DFT results

r2SCAN gives AgAl₄Ga₃S₁₂Tl₂ in P1 a shear modulus μ of 16 GPa and a modulus of elasticity in tension of 39 GPa. r2SCAN gives Ba₃LaO₁₂Ti₄ in R32 a shear modulus μ of 110 GPa and a modulus of elasticity in tension of 275 GPa.